Computed values

optB88-vdW run on Sb2TeSe in P3m1 finished: mean atomic volume = 32 Å^3/atom
PBE run on Ba2LaTaO6 in R-3, +4.5% biaxial strain in the (0001) plane, other dimensions held (remark: without LO-TO splitting) finished: highest-frequency Γ mode without LO–TO splitting = 679 cm-1
PBE run on rutile ruthenium dioxide finished: K0 = 256 GPa; vs measured: bulk modulus 270 GPa
PBEsol run on CrRh2O4 in Fd-3m (remark: doubtful) finished: ρ = 7.147 g/cc, mean nearest-neighbour (NN) spacing = 1.880 Å, unit cell dimension a = 8.426 Å, average nearest-neighbor distance at the 4-coordinate Cr site = 1.779 Å
AM05 run on NaSb in F-43m (remark: doubtful: it includes the strain energy of another functional's geometry) finished: structural energy difference relative to the P21/c form = 999.6 meV/atom
revPBE run on NbWMo in P3m1 finished: mean atomic volume = 17 Å^3/atom
PBE run on GeSi2O6 in C222 finished: mean atomic volume = 15 Å^3/atom
SevenNet-l3i5 (machine-learned potential) run on Al2S3 (aluminum sulfide) in R-3c, +2% biaxial strain in the (0001) plane finished: ΔE vs. the undeformed cell = 8.445 meV/atom, ⟨σ∥⟩ (tension positive) = 3.746 GPa